SevenNet-0 (machine-learned potential) run on Ge5Si3C2 [Imm2] (remark: doubtful: it relaxed to a cell whose proportions differ from the given one's by over 8%) finished: cell volume per atom = 16.7 Å3/atom
DFT-HSE06 run on BaCuSbSe₃ [P2₁/m] finished: cell volume per atom = 27.4 Å3/atom
DFT-r2SCAN run on UBi₂O₆ [P3̄m1] finished: cell volume per atom = 13.9 Å3/atom
DFT-r2SCAN run on PtPdAgB [R3m] finished: cell volume per atom = 14.3 Å3/atom
DFT-HSE06 run on Mo₂AsP₂ [Cm] finished: cell volume per atom = 15.7 Å3/atom
DFT-HSE06 run on CaPb3O2Po2 [Imma] finished: cell volume per atom = 27.2 Å3/atom
DFT-r2SCAN run on Ti3Sn5O16 [C2] finished: cell volume per atom = 11.3 Å3/atom
DFT-r2SCAN run on LiScIrSb [F-43m] finished: cell volume per atom = 16.5 Å3/atom